DFT results

Calculations on (In$_2$O$_3$)$_{0.802}$(SnO$_2$)$_{0.198}$ glass with r²SCAN with HSE06's shift (remark: a learned potential made the glass) yield a n at 633 nm of 2.144.
Calculations on amorphous Al56Hf44 oxide with r²SCAN+rVV10 (remark: a learned potential made the glass) yield a volumetric mass density of 6.505 g cm⁻³, an elastic modulus of 154 GPa, a mean cation coordination number of 5.44, an average bond length of 1.964 angstrom and an energy of formation ΔE$_f$ of -3.47 eV atom⁻¹.
Calculations on Ge$_{27}$Te$_{40}$Se$_{33}$ glass with r²SCAN+rVV10 (remark: a learned potential made the glass) yield a volumetric mass density of 4.875 g cm⁻³, an elastic modulus of 19.1 GPa, an average CN of 2.58, an average bond length of 2.537 angstrom and an energy of formation ΔE$_f$ of -0.0581 eV atom⁻¹.
With r²SCAN, we obtain for (Al$_2$O$_3$)$_{0.77}$(Y$_2$O$_3$)$_{0.23}$ glass (remark: a learned potential made the glass) a static dielectric constant of 10.0.